First-principles data

formula, symmetry, functional, average volume per atom [Å^3/atom]
Sr2ZnCoO4, P63/mmc, r2SCAN+U, 18.3
KFeO(CO3), Pnma, r2SCAN+U, 12.6
Zn3SnSe5, "C2221, No. 20", r2SCAN+rVV10, 24.6
Mg5Mn3O8, "R-3m, No. 166", r2SCAN+U, 10.0
FeBe4Si, "F-43m, No. 216", r2SCAN, 8.2
Cu2Be2O5, Pm, r2SCAN, 10.5
AgAsS, "Pnma, No. 62", r2SCAN+rVV10, 23.0
CoRh3O6, "R-3m, No. 166", r2SCAN+U, 11.0
InSbTe2, "R-3m, No. 166", r2SCAN+rVV10, 31.4
Y5AsP3, "Cmcm, No. 63", HSE06, 24.1
MgNi5As4, "C2/m, No. 12", r2SCAN+rVV10, 13.9
LaNbO3, P-3, r2SCAN, 14.8
Ga(CO3)F, "P21/c, No. 14", r2SCAN+rVV10, 9.7
NbRuS4, "C2/m, No. 12", r2SCAN+rVV10, 19.0
GdIn3O6, "I212121, No. 24", r2SCAN, 13.8
Ti2VCN2, "R3m, No. 160", r2SCAN, 9.4